We ran HSE06 on CaH6ReSc (F-43m, No. 216) and found that its computed band gap is 2.72 eV.